DFT results

When Ta₃HfC₄ (space group No. 221) is calculated with GGA-PBE (remark: doubtful), the ΔH_mix relative to TaC (Fm3̄m) and HfC (Fm3̄m) is -17.90 meV/atom.